Calculated properties

triclinic CaMoO3 (P-1, triclinic) by r2SCAN+U shifted to the HSE06 gap -> direct absorption at 589 nm 29 per μm
monoclinic Sr2N2S (C2/c, monoclinic) by r2SCAN shifted to the HSE06 gap -> direct absorption at 589 nm 9.8 per μm
monoclinic Sr2Ag2F7 (C2/m, monoclinic) by r2SCAN shifted to the HSE06 gap -> direct absorption at 589 nm 11 per μm, efficiency of an ideal solar cell 0.5 μm thick by direct absorption 19.3 %
monoclinic K3Sr2TcO6 (C2/m, monoclinic) by r2SCAN shifted to the HSE06 gap -> direct absorption at 589 nm 0.26 per μm
Ca2AgTeO6 (P1) by r2SCAN shifted to the HSE06 gap -> direct absorption at 589 nm 23 per μm
triclinic Lu2V2O7 (P1, triclinic) by r2SCAN+U shifted to the HSE06 gap -> direct absorption at 589 nm 27 per μm
monoclinic NaGeH (P21/m, monoclinic) by r2SCAN shifted to the HSE06 gap -> direct absorption at 589 nm 13 per μm
Ba4ErRu3O12 (Cm) by r2SCAN shifted to the HSE06 gap (remark: 4f levels left out) -> direct absorption at 589 nm 12 per μm, efficiency of an ideal solar cell 0.5 μm thick by direct absorption 26.8 %
orthorhombic Rb2UOS3 (Immm, orthorhombic) by r2SCAN+rVV10 shifted to the HSE06 gap -> direct absorption at 589 nm 14 per μm
tetragonal Rb2Hg2CrBr4 (I4/mmm, tetragonal) by r2SCAN+rVV10 shifted to the HSE06 gap -> direct absorption at 589 nm 3.2 per μm
rhombohedral Sr6Rh5O15 (R32, rhombohedral) by r2SCAN shifted to the HSE06 gap -> direct absorption at 589 nm 52 per μm
monoclinic C4H4CoN2O10V4 (P21/m, monoclinic) by r2SCAN+rVV10 shifted to the HSE06 gap -> direct absorption at 589 nm 23 per μm
triclinic Li4FeO4 (P-1, triclinic) by r2SCAN+U shifted to the HSE06 gap -> direct absorption at 589 nm 14 per μm
rhombohedral Cs4PtP2 (R-3m, rhombohedral) by r2SCAN+rVV10 shifted to the HSE06 gap -> direct absorption at 589 nm 46 per μm
triclinic AgCu2Cl6 (P-1, triclinic) by r2SCAN+rVV10 shifted to the HSE06 gap -> direct absorption at 589 nm 46 per μm
orthorhombic Na3CrN3 (Cmc21, orthorhombic) by r2SCAN shifted to the HSE06 gap -> direct absorption at 589 nm 23 per μm